- lithium calcium antimonide LiCaSb (space group Pnma, No. 62): optB86b-vdW net magnetization 0.0 Bohr magnetons per atom
- Li3GaN2 (space group Ia-3): HSE net magnetization 0.0 Bohr magnetons per atom
- Ba-Mg-Sn compound BaMgSn (space group P4/nmm, No. 129): DFT-LDA net magnetization 0.0 Bohr magnetons per atom
- mercury chloride Hg$_5$Cl$_4$ (space group C2/m, No. 12): r²SCAN+rVV10 net magnetization 0.0 Bohr magnetons per atom
- calcium cadmium antimonide CaCd$_2$Sb$_2$ (space group P$\bar{3}$m1, No. 164): r²SCAN+rVV10 net magnetization 0.0 Bohr magnetons per atom
- Pb$_6$B$_{10}$O$_{21}$ (space group P$\bar{1}$, No. 2): r²SCAN net magnetization 0.0 Bohr magnetons per atom
- rubidium zinc aluminum phosphide RbZnAlP$_2$ (space group Pnma, No. 62): r²SCAN net magnetization 0.0 Bohr magnetons per atom
- beryllium gold fluoride BeAuF$_3$ (space group I2$_1$2$_1$2$_1$, No. 24): r²SCAN net magnetization 0.0 Bohr magnetons per atom
- BaMg4Pt (space group Cmcm): r²SCAN+rVV10 net magnetization 0.0 Bohr magnetons per atom
- potassium arsenide K$_5$As$_4$ (space group C2/m, No. 12): r²SCAN net magnetization 0.0 Bohr magnetons per atom
- Zr2HS3Cl3 (space group P1): r²SCAN+rVV10 net magnetization 0.0 Bohr magnetons per atom
- Li5Hg2Bi5 (space group P4mm): GGA-PBE net magnetization 0.0 Bohr magnetons per atom